DFT results

- Sr2AuIn6 in P-3m1: r2SCAN meta-GGA quadrupole coupling size (Au) 47.8 MHz, highest NQR line (Au) 23.9 MHz
- HgPu2F7 in P-1, triclinic: r2SCAN+U field gradient Vzz (Hg) -4.69 ×10²¹ V/m², field gradient's asymmetry (Hg) 0.82, quadrupole coupling size (Hg) 43.9 MHz, highest NQR line (Hg) 24.3 MHz
- Ir5Zn2GaB2 in P4/mbm, tetragonal: r2SCAN meta-GGA field gradient's asymmetry (B) 0.08
- CaCoPdSi2 in I-4m2, tetragonal: r2SCAN+SOC orbital moments (spins along [110], Co) 0.055 μB
- Pd3S (001) on top of La2Hf2O7 (110): r2SCAN+rVV10 (remark: this method failed a lab check: work of separation) work of separation 0.71 J/m²
- scheelite-type NaTcO4 in I4_1/a, tetragonal, temp. 300 K: r2SCAN meta-GGA median free path (heat carriers) 3.4 nm, median lifetime (heat carriers) 2.1 ps
- Na2GeOsO6 in P1, triclinic: r2SCAN meta-GGA quadrupole coupling size (Os) 439 MHz, highest NQR line (Os) 226 MHz
- Ag3CoF7 in P1: r2SCAN+U electrons per atom (filled shells, Ag 4d) 9.7, band centre from the valence band top (filled shells, Ag 4d) -1.72 eV, electrons per atom (filled shells, Co 3d) 6.6, band centre from the valence band top (filled shells, Co 3d) -5.58 eV, electrons per atom (filled shells, F 2p) 5.7, band centre from the valence band top (filled shells, F 2p) -4.02 eV
- half-Heusler TiRhSb in F-43m, electrons: HSE06+SOC highest power factor over relaxation time (300 K) 29 ×10¹⁰ W/(m K² s), highest power factor over relaxation time (600 K) 65 ×10¹⁰ W/(m K² s), highest power factor over relaxation time (900 K) 85 ×10¹⁰ W/(m K² s)
- CrOCl in Pmmn, orthorhombic: r2SCAN+SOC magnetic anisotropy constant 0.12 MJ/m³, magnetic anisotropy energy 0.037 meV per magnetic atom
- P63/mmc WSe2(0001) on R-3m GeSb2Te4(0001): r2SCAN+rVV10 with HSE06 band edges (remark: this method missed its lab check) valence offset (film less substrate) -0.40 eV, conduction offset (film less substrate) 0.87 eV
- Sn(SeO3)2 in P2_1/c, monoclinic, Sb substituting for Sn (SbSn), growth conditions most conducive to defect formation: r2SCAN with HSE06 band edges formation energy with Fermi level at valence band top (charge 0) 0.98 eV
- P-31m Ta2N(11-2-1) on R3m GeTe(11-20): r2SCAN+rVV10 with HSE06 band edges (remark: this method failed a lab check: a barrier's change between two metals on one substrate) hole barrier 0.05 eV
- Lu2Ti2O7 in C2/m, monoclinic, hole transport: HSE06+SOC Seebeck coefficient at 300 K (doping 1e+18 per cm³) 653 μV/K, Seebeck coefficient at 300 K (doping 1e+19 per cm³) 455 μV/K, Seebeck coefficient at 300 K (doping 1e+20 per cm³) 267 μV/K, Seebeck coefficient at 300 K (doping 1e+21 per cm³) 118 μV/K
- AgAuIn2 in Amm2: r2SCAN meta-GGA field gradient Vzz (Au) 15.0 ×10²¹ V/m², field gradient's asymmetry (Au) 0.07, quadrupole coupling size (Au) 198 MHz, highest NQR line (Au) 99.0 MHz
- Hf2Ir3Si in R-3m, rhombohedral: r2SCAN meta-GGA quadrupole coupling size (Ir) 297 MHz, highest NQR line (Ir) 155 MHz
- AgAu2Bi2 in P4/mbm, tetragonal, Au-197 Mossbauer data: r2SCAN meta-GGA quadrupole splitting (Au) -0.44 mm/s, field gradient Vzz (Au) -4.03 ×10²¹ V/m², field gradient's asymmetry (Au) 0.36
- NaNiIO6 in P312, trigonal: r2SCAN meta-GGA rms displacement at 298 K (O, c) 0.096 Å, rms displacement at 298 K (O, perpendicular to c) 0.081 Å
- AuAlSe2 in Ibam, orthorhombic, Al interstitial (Al_i): HSE06 hybrid DFT transition level above valence band (+2/+1) 0.00 eV, transition level below conduction band (+2/+1) 2.03 eV, transition level above valence band (+1/0) 0.87 eV, transition level below conduction band (+1/0) 1.16 eV, transition level above valence band (0/-1) 1.06 eV, transition level below conduction band (0/-1) 0.97 eV
- rucklidgeite (PbBi2Te4) in R-3m, rhombohedral, hole transport: HSE06+SOC Seebeck coefficient at 300 K (doping 1e+21 per cm³) 34 μV/K
- FePd4CuGa2 in P4/mmm, tetragonal: r2SCAN+SOC magnetic anisotropy constant -0.032 MJ/m³, magnetic anisotropy energy -0.022 meV per magnetic atom
- Fe3CuAl4 in P4/mmm, tetragonal: r2SCAN meta-GGA lowest plasmon 18.65 eV
- Ba4TiRe2O12 in R-3m: r2SCAN meta-GGA Curie Weiss temperature 228 K
- Nb6PtC4 in Cmcm, orthorhombic: r2SCAN meta-GGA field gradient Vzz (Pt) 20.6 ×10²¹ V/m², field gradient's asymmetry (Pt) 0.21
- ZrAuZn in Immm, orthorhombic: r2SCAN meta-GGA field gradient Vzz (Zr) -0.61 ×10²¹ V/m², field gradient's asymmetry (Zr) 0.66, quadrupole coupling size (Zr) 2.61 MHz, highest NQR line (Zr) 0.732 MHz, field gradient Vzz (Au) 27.1 ×10²¹ V/m², field gradient's asymmetry (Au) 0.01
- Ba6Fe25S27 in P-4m2: r2SCAN meta-GGA Curie Weiss temperature -164 K, exchange stiffness 2.9 pJ/m
- V5Co in Cmmm, orthorhombic: r2SCAN+SOC magnetic anisotropy constant 0.050 MJ/m³, magnetic anisotropy energy 0.024 meV per magnetic atom
- Ba4AgSbI2 in P2/m, monoclinic: r2SCAN+rVV10 magnetic moment 0.0 μB/atom
- interface between CuAu (101) and ζ-Fe2N-type Mo2C (101): r2SCAN+rVV10 work of separation 2.76 J/m²
- Hg2HfCl5 in P-1, triclinic: r2SCAN+rVV10 quadrupole coupling size (Hf) 2804 MHz, highest NQR line (Hf) 596 MHz
- TiVO4 in Pmn2_1, orthorhombic: r2SCAN+U rms displacement at 298 K (Ti, a) 0.066 Å, rms displacement at 298 K (Ti, b) 0.060 Å, rms displacement at 298 K (Ti, c) 0.067 Å, rms displacement at 298 K (V, a) 0.063 Å, rms displacement at 298 K (V, b) 0.060 Å, rms displacement at 298 K (V, c) 0.061 Å
- CsAgHgSe2 in Cmme, orthorhombic: r2SCAN+rVV10 field gradient Vzz (Hg) -6.12 ×10²¹ V/m², field gradient's asymmetry (Hg) 0.86, quadrupole coupling size (Hg) 57.3 MHz, highest NQR line (Hg) 32.0 MHz